Calculated properties

We ran r²SCAN+U on the (0 0 1) facet of triclinic LiCrMo2O8 (lithium chromium molybdenum oxide) (P-1) and found that its surface energy γ is 0.49 J m⁻².

We ran r2SCAN on the (2 1 0) facet of orthorhombic NbCoAs (niobium cobalt arsenide) (Pnma) and found that its surface energy γ is 1.60 J m⁻².

We ran r2SCAN on the (10-11) facet of hexagonal Y5Si3H (P6_3/mcm) and found that its surface energy γ is 1.30 J m⁻².

When the (0 1 1) facet of α'-strontium orthosilicate is calculated with r2SCAN, the surface energy γ is 0.94 J m⁻².